DFT results

Crystal; Space group; System; Functional; Remark; Specific surface energy [J m-2]
hexagonal Nb3ZrN4(11-20) surface; P-6m2; 4.5 Å film; SevenNet-0 (machine-learned potential); -; 1.71
BaIrRhP2; I-4m2; (100) surface, 5.9 Å film; r²SCAN+SOC; doubtful: it includes the strain energy of another functional's geometry; 1.14
GdCuCd; P-62m; (10-10) surface, 12.8 Å film; CHGNet 0.3.0 (machine-learned potential); -; 0.78
tetragonal La4Ca3(101) surface; I4/mmm; 7.4 Å film; r²SCAN; -; 0.68
rhombohedral CoFe6(0001) surface; R-3m; 5.7 Å film; GGA-PBEsol; -; 3.20
TlSe-type InGaTe2; I4/mcm; (100) surface, 12.4 Å film; r²SCAN+rVV10; -; 0.31
triclinic NaIBr3(100) surface; P-1; 11.1 Å film; HSE; doubtful: it includes the strain energy of another functional's geometry; 0.08
tetragonal Zn2Pt3(110) surface; P4/mmm; 7.9 Å film; BEEF-vdW; doubtful: it includes the strain energy of another functional's geometry; 1.53
tetragonal BiCa4Te2Br(100) surface; I4/mmm; 15.7 Å film; rev-vdW-DF2; doubtful: it includes the strain energy of another functional's geometry; 0.46
monoclinic KHO(010) surface; P2_1/c; 3.9 Å film; r²SCAN; -; 0.24
tetragonal CuNiLaSi2(100) surface; P4/nmm; 6.1 Å film; DFT-LDA; doubtful: it includes the strain energy of another functional's geometry; 1.73
Ta5WMo4; P4/mmm; (110) surface, 6.8 Å film; SevenNet-l3i5 (machine-learned potential); -; 2.44